Calculations on rhombohedral K₂BaMo₂O₈ [R-3m] (under uniaxial strain of +1% in the [1-100] direction) with r²SCAN yield a mean lateral strain ε_lat of -0.281 %.
With HSE06, we obtain for tetragonal MgGa₂GeN₄ [I-42m] (under uniaxial strain of -0.5% in the [001] direction) a mean lateral strain ε_lat of 0.186 %.
With r²SCAN, we obtain for hexagonal SrHgSn [P6₃mc] (under uniaxial strain of +2% in the [0001] direction) a mean lateral strain ε_lat of -0.440 %.
Calculations on InGa5BAs7 [R3m] (-1.5% uniaxial strain along [0001]) with r²SCAN yield a mean lateral strain ε_lat of 0.311 %.
Calculations on rhombohedral YScIn₂N₄ [R-3m] (under uniaxial strain of +1.6% in the [0001] direction) with PBEsol yield a mean lateral strain ε_lat of -0.322 %.
Calculations on tetragonal SrCa₃S₄ [P4/mmm] (under uniaxial strain of +0.75% in the [110] direction) with r²SCAN yield a mean lateral strain ε_lat of -0.110 %.
With HSE06, we obtain for rhombohedral Ge₃Si₅ [R3m] (under uniaxial strain of -1.6% in the [0001] direction) a mean lateral strain ε_lat of 0.268 %.
Calculations on trigonal Al₃P₂Sb [P3m1] (under uniaxial strain of -2.4% in the [11-20] direction) with r²SCAN yield a mean lateral strain ε_lat of 0.561 %.